DFT results

| crystal | symmetry | system | theory | remark | result |
|---|---|---|---|---|---|
| Ta | Im-3m | kink in the [1-11]-oriented step on the (110) surface, no reconstruction, (17 14 -5) vicinal surface with 9.6 Å wide terraces and a kink-kink distance of 12.3 Å, average for 12-fold coordinated Ta atoms (neighbors within 3.41 Å) | GGA-PBEsol | - | z − z_bulk (z along the outward normal of the vicinal surface) 0.05 Å; average relative bond-length change Δd/d_bulk -0.3 %; centre of the occupied d band (εd − EF) -1.67 eV |
| Pt | Fm-3m | [010]-oriented step edge on the (100) face, vicinal (401), 7.8 Å terraces, step height 1 ML, no reconstruction, Pt site with CN = 11 for r_cut = 3.32 Å | GGA-PBEsol | - | z − z_bulk (z along the outward normal of the vicinal surface) 0.09 Å; average relative bond-length change Δd/d_bulk -0.1 %; centre of the occupied d band (εd − EF) -3.17 eV |
| N1 Ti1 | Fm-3m | open step (edge ∥ [11-2]) on the (111) surface (Ti termination), (375) vicinal, terrace width 7.4 Å, one-layer-high step, no reconstruction, 2nd most stable edge termination in PBEsol at μ midway between the elemental limits, lowest-CN atom Ti (CN = 2), stoichiometric, 5-coordinated N (cutoff 2.53 Å) | GGA-PBEsol | - | z − z_bulk (z along the outward normal of the vicinal surface) 0.06 Å; average relative bond-length change Δd/d_bulk -2.1 % |
| Co1 Si2(210) slab | Fm-3m | fluorite structure, relaxed 15.4 Å slab with 1×1 lateral periodicity, cut between planes 0.59 Å apart, silicon-terminated (Si) surface of a slab whose other side ends in Co, the outermost Si atom | r²SCAN | r2SCAN probably overstates the clean faces' magnetism | outward relaxation relative to the bulk-terminated position -0.12 Å; lateral displacement relative to the bulk-terminated position 0.11 Å; QTAIM atomic charge 0.28 e; closest Si-Co contact 2.235 Å |
| Si2 Zr1(001) slab | Cmcm | C49 structure, axes c < a < b, 18.3 Å slab, relaxed in the 1×1 cell, cut between atomic planes 1.83 Å apart, with Zr and Si outermost on both sides, for the Si atom 0.23 Å below the outermost atom | r²SCAN | - | outward relaxation relative to the bulk-terminated position -0.10 Å; lateral displacement relative to the bulk-terminated position 0.03 Å; QTAIM atomic charge -0.59 e; shortest Si-Si interatomic distance 2.475 Å |